Computed values

0.50 ML O/Mo(110) in the (2×1) phase (3-fold hollow sites), reaction [C6H5N]H* + Ru(EtCp)2 → [C6H5N]Ru(EtCp)* + EtCpH (Ru(EtCp)2 = bis(ethylcyclopentadienyl)ruthenium) at a full inhibitor layer of aniline (bound by aniline → C6H6N* + ½ H2; 3.9 per nm²), less one molecule per cell,, 1.82 nm² surface unit cell, gas-phase pressure of 10 Pa | transition-state theory on optB88-vdW//r²SCAN+rVV10 (remark: not checked against measurements; from a constrained structure, not a true saddle; with estimated vibrations) | log10 of the rate constant of the reaction from the adsorbed state in s⁻¹ (250 °C): -29.8